Calculated properties

crystal & space group & system & theory & remark & result \\
\hline
amorphous indium-zinc oxide (2:1 In:Zn) & - & In atom (bonded to 5 O; 3.31 Å from the defect) at interstitial H (charge +1; as a hydroxyl; nearest metals Zn at 2.4 Å, Zn at 2.5 Å, Zn at 2.5 Å, In at 2.8 Å and Zn at 2.9 Å) & DFT (r2SCAN) & not checked against measurements; a learned potential made the glass; without the cell's charged background, about 0.2 eV higher per unit of positive charge; with the core hole its sign may differ & In 1s binding energy shift in the initial-state approximation, relative to the In mean in the pristine film -0.02 eV; change in the atom's initial-state In 1s binding energy on introducing the defect 0.01 eV \\
aqueous Si–N bond cleavage in SiF$_3$-NHSiF$_3$ (Si3N4 cluster model) by H2O with the assistance of H$_3$PO$_4$ & - & 3 further explicit waters, etchant at 1 mol/L, associative path & r²SCAN-D4/SMD//B3LYP-D4 & this method missed its lab check & G$_{rel}$ of the 4th intermediate (adduct, 25 °C, separated reactants as reference) -18.7 kJ mol⁻¹; relative free energy of transition state 5 from the separated reactants, Si–O dissociation and H transfer, 25 °C 18.5 kJ mol⁻¹; G$_{rel}$ of the 5th intermediate (adduct, T = 25 °C, referenced to separated reactants) 0.0 kJ mol⁻¹; Gibbs free energy of TS6 (Si-N bond cleavage) relative to the separated reactants at 25 °C 2.0 kJ mol⁻¹; relative Gibbs energy of the post-reaction complex (25 °C, separated reactants as zero) -32.7 kJ mol⁻¹ \\
3C-CSi & - & substitutional yttrium impurity at the silicon site, charge +1, 2 unpaired electrons, no free-carrier scattering, 1e20 defects/cm³, 300 K, relaxation-time approximation & r²SCAN + T-matrix and Boltzmann transport & this method missed its lab check on dopants that give free carriers; the defect's scattering is probably a little low; leaves out scattering by the defect's spin or reorientation; may not be converged in the phonon mesh & frequency up to which the spectral thermal conductivity integrates to 50% of κ$_{lat}$ 2.7 THz; phonon mean-free-path threshold below which 50% of heat conduction occurs 210 nm \\
monoclinic HfO$_2$ & - & complex formed by a substitutional magnesium impurity at the hafnium site and hydrogen at an interstitial site, net spin 0 μB at charge +1 and 1 μB at charge 0 & hybrid DFT (HSE06) & one charge is never the lowest (negative U); one vibration describes it poorly; from an extrapolated curve; such values missed their lab check & mean number of phonons emitted (Huang–Rhys factor) on relaxing in charge state +1 from the charge 0 geometry 40; mean number of phonons emitted (Huang–Rhys factor) on relaxing in charge state 0 from the charge +1 geometry 140 \\
amorphous SiO$_2$ surface with 4.1 OH groups per square nanometer & - & reaction O-H* + O-As(NMe2)2* → (O)2As(NMe2)* + HNMe2 (later ligand exchange; following O-H* + As(NMe2)3 → O-As(NMe2)2* + HNMe2; the grafted As is bonded to one O of the surface), 1.45 nm² cell & HSE06-D3(BJ)//r²SCAN+rVV10 & one patch of a glass that a learned potential made & calculated thin-slab band gap including surface states before the reaction 5.34 eV; highest occupied level of the slab relative to the vacuum level before the reaction -6.55 eV; lowest unoccupied energy level of the starting slab with respect to vacuum -1.21 eV; calculated thin-slab band gap with surface states for the product surface after any gaseous product has desorbed 5.20 eV; E$_{HOMO}$ − E$_{vac}$ of the slab after the reaction step with any gaseous product removed -6.69 eV; energy of the slab's lowest unoccupied state relative to the vacuum level after reaction and removal of any gas-phase product -1.50 eV \\
ZrCp(NMe2)3 adsorbed on a free monolayer of MoS2, with one top S in 16 missing & - & coverage 0.72 per nm², intact & r²SCAN+rVV10 & not checked against measurements; the gap nearly closes, so it's sensitive to the cell and method & energy of adsorption, negative when adsorption is favorable -0.87 eV \\
GaN & - & complex formed by a substitutional phosphorus impurity at the nitrogen site and the nitrogen self-interstitial, charge 0, Cs symmetry, local vibrational mode: the 2nd highest of 4 & HSE06 at r²SCAN's lattice & - & ν$_{harm}$ 800 1/cm \\
Al(CH$_3$)$_2$Cl* → Al(CH$_3$)$_2$* + Cl* on Al/Sc-terminated Al$_3$Sc(111) with 4.3 preadsorbed N(CH$_3$)$_2$ per nm² & - & 1.16 nm² cell & r²SCAN+rVV10//rev-vdW-DF2 & the same calculation in rev-vdW-DF2 missed its lab check on clean surfaces' barriers; the surface itself rearranges; the layer rearranges into a higher form than its reference, and a lower one may exist; an adsorbed state may be short-lived; the barrier may be far too high, as the path may not begin at the reactant's lowest pose; a lower path, on which other bonds change too, may exist & reaction barrier measured from the adsorbed reactant 1.41 eV \\
HfZrO4 & Pc & Y on Zr's site next to a vacancy of O, on the O site with 1 Hf + 2 Zr neighbours at a mean 2.11 Å, net spin 1 μB at charge 0 and 0 μB at charge -1, in a metastable form at charge -1 & DD-r²SCAN & the pair isn't bound at some charges & E(0/-) - E$_{VBM}$ 4.87 eV; E$_{CBM}$ - E(0/-) 1.46 eV \\
transition state of the gas-phase reaction Ru(C2H5)Cp(CO)2 + Si(NH2)(OSiH3)3 → Ru(NHSi(OSiH3)3)Cp(CO)2 + C2H6 & - & singlet path, step 1 of 3; second reactant: a molecular model of an amino group on oxide; surface modeled: silicon oxynitride & ωB97X-D3(BJ) & - & magnitude of the imaginary vibrational frequency 848 1/cm; d(Ru–H) of the additional bond between the reactants 1.98 Å; Mayer bond order of the additional Ru–H bond between the two reactants 0.16; Hirshfeld fragment charge (first reactant) 0.51 e \\
h-BN & P6$_3$/mmc & complex formed by boron on the nitrogen site and a substitutional magnesium impurity at the boron site, at the measured lattice, charge +2, spin 1/2, about Cs symmetry, nucleus: Mg with 3 N at 2.15 to 2.18 Å and 1 B at 2.28 Å, part of the defect, 2.28 Å from the atom with the most spin & DD-PBE0 on HSE06 geometries & - & site spin magnetisation (Voronoi-cell integration) 0.067 electrons \\
ferroelectric Pca2_1 Hf$_{0.5}$Zr$_{0.5}$O$_2$(001) film sandwiched between W(110) electrodes under short-circuit conditions & - & 8 cation planes thick, ordered alloy, bcc W strained to fit the film, abrupt single-domain model, polarization counted from cubic fluorite, with 1/2 H added for each outermost cation at its top interface, polarized toward the top interface & LDA on r²SCAN+rVV10 geometries & not checked against measurements & electric field in the film perpendicular to the interfaces (positive in the polarisation direction) 1.7 MV/cm \\
Si$_{0.5}$Ge$_{0.5}$(100)-(2×1) with the dangling bond of every dimer atom saturated by one H & - & Cl atom (in Cl3Ti; bonded to Ti; one of 3 alike) of the adsorbed product of the step Si-H* + TiCl4 → Si-TiCl3* + HCl, coverage 0.82 per nm² & PBEsol ΔSCF on r²SCAN+rVV10 geometries & not checked against measurements; one random arrangement of the alloy; the product may have lower forms; less sure, as electrons probably drifted into a level that the hole pulls down & chemical shift ΔE$_b$ of the chlorine 2p3/2 binding energy relative to chlorine bonded to titanium in TiCl$_4$ vapour -2.25 eV \\
excess P atom in non-crystalline W$_{50}$Si$_{20}$N$_{30}$ & - & relaxed from the largest voids, mean over sites & RPBE on r²SCAN geometries & the same calculation in r2SCAN missed its lab check; a learned potential made the glass; single hops understate the barrier to diffusion & minimum single-hop barrier 1.33 eV; solution energy at the saddle point of the lowest-barrier hop, relative to bulk P 1.53 eV \\
borosilicate glass with four B to 15 Si (modelled as Si30B8O72) & - & one N2 molecule, at one cell's bottleneck, in a ring of 8 Si, 2 B and 10 O atoms, centred 1.86 Å from the nearest atom of the undisturbed glass, closest contact N to O 2.54 Å & transition-state theory on r²SCAN+rVV10 & not checked against measurements; the glass is a bond-switching model; uncertain by an order of magnitude or more; a real film may be far more permeable & base-10 logarithm of the gas permeability of that cell in mol/(m·s·Pa) at 200 °C in the dilute limit -26.9; base-10 logarithm of the gas permeability of that cell in mol/(m·s·Pa) at 400 °C in the dilute limit -23.3; base-10 logarithm of the gas permeability of that cell in mol/(m·s·Pa) at 900 °C in the dilute limit -19.5 \\
GaP & - & substitutional copper impurity at the gallium site, charge -1, spin 1/2, about C1 symmetry, nucleus: P with 4 Ga at 2.36 to 2.39 Å, 5.93 Å from the atom with the most spin & hybrid DFT (HSE06) & the isotropic part lacks core polarization & smallest-magnitude principal value of the ³¹P hyperfine tensor 16.7 MHz; ³¹P principal hyperfine coupling constant (intermediate in magnitude) 17.2 MHz; strongest principal phosphorus-31 hyperfine coupling 54.5 MHz \\